compound; space group; case; functional; hole mobility from full matrix elements [cm²/(V s)]
CdI2-type hafnium diselenide; -; carriers: holes; full matrix elements in PBEsol, on HSE06's bands; 110
trigonal TmAgTe2; P3m1; carriers: holes; full matrix elements in PBEsol, on HSE06's bands; 76
6H-SiC; P63mc; -; full matrix elements in PBEsol, on HSE06's bands; 130
pseudobrookite Sc2TiO5; -; carriers: holes; full matrix elements in PBEsol, on HSE06's bands; 18